Formula; Symmetry; Functional; Direct-transition absorption onset at α = 1 × 10⁴ cm⁻¹ [eV]; Computed absorption onset relative to the band gap [eV]; Direct-transition absorption onset at α = 10 × 10⁴ cm⁻¹ [eV]; Linear absorption coefficient (direct transitions, 589 nm) [per μm]; Photovoltaic efficiency limit of a 0.5 μm film from direct optical transitions [%]
Tl2KI3; Immm; r2SCAN shifted to the HSE06 gap+SOC; 2.86; 0.00; 3.16; 0.00; 6.1
Hf2SrF10; C2/c; r2SCAN shifted to the HSE06 gap; 9.26; 0.22; 9.94; 0.00; 0.0
C18H10N2SSe; Pmn21; r2SCAN+rVV10 shifted to the HSE06 gap; 2.93; 0.03; 3.34; 0.00; 5.2
C22H20Ag2F6N4O6S2; P-1; r2SCAN+rVV10 shifted to the HSE06 gap; 4.14; 0.00; 4.94; 0.00; 0.0
Na3PuI6; C2; r2SCAN+rVV10 shifted to the HSE06 gap; 3.98; 1.02; 5.23; 0.00; 0.5
Ag(C2H6N2S)(CN); P-1; r2SCAN+rVV10 shifted to the HSE06 gap; 4.36; 0.12; 4.70; 0.00; 0.0
iron(II) pyroborate; P-1; r2SCAN+U shifted to the HSE06 gap; 4.00; 0.50; 6.12; 0.00; 0.2
VCa2O3; P-3m1; r2SCAN+U shifted to the HSE06 gap; 3.43; 0.30; 3.85; 0.00; 1.8